Formula	Space group	System	Method	Result
LaBiAc2ThO4Te	P4mm	temperature: 300	Boltzmann equation in PET-MAD, on a structure that the potential relaxed and DFT didn't	off-diagonal share of the lattice thermal conductivity at 300 K in an MLIP-based BTE calculation 1.48 %; Γ_4ph/Γ_total of heat-carrying modes (300 K, BTE, ML potential) 9.0 %; phonon mean free path at 50% cumulative lattice thermal conductivity at 300 K (BTE, machine-learning potential) 37.3 nm; 300 K lattice thermal conductivity (LTC) along a from the Peierls–Boltzmann equation using a machine-learned potential 9.54 W m-1 K-1; κ_L along b at 300 K (BTE, MLIP) 9.54 W m-1 K-1; κ_L,c(300 K) from MLIP + phonon BTE 2.22 W m-1 K-1
cubic Ru2TaEr	Fm-3m, no. 225	-	r²SCAN	mass density 13.51 g/cc; energy relative to the most stable decomposition products 54 meV per atom; total density of states (TDOS) at E_F 0.14 per eV per atom
cubic Co7Ge(111) surface	Fm-3m, no. 225	-	r²SCAN	surface energy σ 2.0 J m⁻²
orthorhombic Sn2ZrO6	Pnnm, no. 58	temperature: 300	Boltzmann equation in r2SCAN	average κ_L (r2SCAN, 300 K) 26.9 W m-1 K-1; smallest principal value of the lattice thermal conductivity tensor at 300 K from the Boltzmann transport equation with r²SCAN 19.56 W m-1 K-1; ratio of largest to smallest principal lattice thermal conductivity at 300 K from the phonon Boltzmann equation at the r²SCAN level 1.92; mean ratio of phonon line width to phonon frequency at 300 K (DFT-BTE, r2SCAN) 1.11 %; proportion of κ_L due to wave-like phonon tunnelling at 300 K (Boltzmann equation, r2SCAN) 3.50 %